Within r2SCAN+rVV10, the band of the S-H stretch of SH bonded to Mo (one mode per cell) at the reacting site after the step O-MoCl4* + H2S → O-MoCl3(SH)* + HCl (earlier: MoCl5 binds at O-H and loses Cl as HCl) on alpha-cristobalite SiO2 (101) surface carrying 4.9 × 10¹⁴ single silanols/cm² (1.6 nm² per periodic cell) (remark: the product may have lower forms) is found to have a ⟨d⟩ of the stretching bonds of 1.348 Å and a Cartesian IFC between the bonded atoms in the bond direction of 24.2 eV/Å².